1. amorphous InGaZnO4 (cooled at 3 K/ps), Ga atom (bonded to 4 O; 3.71 Å from the defect) at an O vacancy holding one H (charge -1; as H on metal; the missing O was bonded to 2 In, 1 Ga and 1 Zn; nearest metals In at 1.3 Å, In at 2.1 Å, Ga at 2.3 Å, Zn at 2.7 Å and Ga at 3.4 Å): r2SCAN meta-GGA (remark: not checked against measurements; a learned potential made the glass; metals trap two of the electrons, and in HSE06 such forms are almost never as stable as charge +1; without the cell's charged background, about 0.2 eV higher per unit of positive charge; with the core hole its sign may differ) initial-state Ga 1s core-level binding energy shift relative to the Ga average in the defect-free film 0.11 eV, Ga 1s binding energy shift without final-state effects, relative to the same atom in the absence of the defect 0.20 eV